DFT results

According to RPBE, a single molybdenum atom adsorbed on the Mo/Si-terminated (103) facet of C11b-structured MoSi2 (ideal cut) (remark: the same calculation in r2SCAN missed its lab check on pure metals' adatoms; its lowest form is Mo on Si's site plus Si adatom; this ideal face wouldn't be stable in equilibrium; may not be converged with the cell's size) has an activation energy of diffusion, formation plus migration (along [010], stoichiometric crystal at 300 °C) of 2.47 eV.